{"formula": "amorphous In-Ga-Zn-O (In:Ga:Zn = 2:1:1)", "case": "O atom (neighbours In at 2.09 Å (which has 6 O), In at 2.12 Å (4 O), In at 2.16 Å (5 O); 3.0 Å from the defect) at an O vacancy (charge +1; the missing O was bonded to 2 In and 1 Ga; nearest metals Ga at 1.8 Å, In at 2.1 Å, In at 2.4 Å, In at 2.8 Å and Ga at 3.4 Å)", "xc": "r2SCAN meta-GGA", "remark": "a learned potential made the glass; this form is never the stable one in HSE06", "net s spin on the atom (in its PAW sphere) [electrons]": 0.005, "net p spin on the atom (in its PAW sphere) [electrons]": 0.059}